Simulation summary

DFT (r2SCAN) predicts that CuCo$_3$LuC (P6/mmm) (+1.6% uniaxial strain along [0001]) has a mean transverse strain of -0.404 %. DFT-PBEsol predicts that CrCdTlBr$_6$ (P312) has a formation energy of -0.92 eV/atom. HSE12s+SOC predicts that YAgGa (C2/m) has a calculated band gap of 0.00 eV. GLLB-SC predicts that Li$_6$PO$_5$I (F$\bar{4}$3m) (+2% biaxial strain in the (001) plane) has a calculated smallest direct gap of 8.859 eV.